Computed values

When a Zn atom (bonded to 4 O; 3.19 Å from the defect) at interstitial H (charge -1; as H on metal; nearest metals Zn at 1.6 Å, Zn at 1.7 Å, Zn at 2.7 Å, In at 2.9 Å and Zn at 3.2 Å) in amorphous indium zinc oxide with an atomic In:Zn ratio of 1:3 is calculated with r²SCAN (remark: not checked against measurements; a learned potential made the glass; usually not the lowest form at this charge; includes a lasting rearrangement of the glass; without the cell's charged background, about 0.2 eV higher per unit of positive charge; with the core hole its sign may differ), the initial-state chemical shift of the Zn 1s binding energy from its mean in the defect-free film is -0.09 eV and the initial-state chemical shift of the Zn 1s XPS binding energy from the same atom's defect-free value is -0.03 eV. When a Zn atom (bonded to 4 O; to 5 O without the defect; 3.05 Å from the defect) at interstitial H (charge +1; as a hydroxyl; nearest metals Zn at 2.2 Å, Zn at 2.4 Å, Zn at 2.6 Å, Zn at 2.7 Å and In at 2.8 Å) in amorphous indium zinc oxide with an atomic In:Zn ratio of 1:5 is calculated with r²SCAN (remark: not checked against measurements; a learned potential made the glass; without the cell's charged background, about 0.2 eV higher per unit of positive charge; with the core hole its sign may differ), the initial-state chemical shift of the Zn 1s binding energy from its mean in the defect-free film is -0.05 eV and the initial-state chemical shift of the Zn 1s XPS binding energy from the same atom's defect-free value is 0.20 eV. We ran r²SCAN on a Zn atom (bonded to 4 O; 2.03 Å from the defect) at an O vacancy (charge +2; the missing O was bonded to 5 Zn; nearest metals Zn at 2.0 Å, Zn at 2.1 Å, Zn at 2.1 Å, Zn at 2.5 Å and Zn at 2.5 Å) in amorphous indium zinc oxide with an atomic In:Zn ratio of 1:2 (remark: not checked against measurements; a learned potential made the glass; includes a lasting rearrangement of the glass; without the cell's charged background, about 0.2 eV higher per unit of positive charge; with the core hole its sign may differ) and found that its initial-state chemical shift of the Zn 1s binding energy from its mean in the defect-free film is 0.01 eV and its initial-state chemical shift of the Zn 1s XPS binding energy from the same atom's defect-free value is -0.24 eV.